Calculated properties

| Crystal | Symmetry | Case | Method | Remark | Vertical optical ionization energy, electron to the conduction band, initial charge state -3 [eV] |
|---|---|---|---|---|---|
| monoclinic HfO2 | P21/c | W on Hf's site, net spin 2 μB at charge -2 and 1 μB at charge -3, in a metastable form at charge -2 | HISS | one charge is never the lowest (negative U); the same atoms are lower as another defect; such values missed their lab check | 1.96 |